Computed values

When ordered PtSe1.5Te0.5 (P3m1) (at p = 1 GPa) is calculated with r²SCAN+rVV10, the volume is 21.3 Å³ per atom. We ran rMS-RPBEl on ZnPtLa2 (Amm2) and found that its volume is 26.3 Å³ per atom.